Computed values

Formula, Case, Method, Remark, Magnetic moment of the Mn impurity [μ_B]
CsCl-type NiAl bicrystal with Mn-for-Al substitution at its Σ5 (210)[001] symmetric tilt boundary, 5.45 solute atoms per nm², PBEsol, -, 3.38
bcc Mo Σ3(110) twist GB with Mn solute, "substituting for Mo, 2.37 solute atoms per nm²", LDA, the functionals differ on the solute's moment, 2.00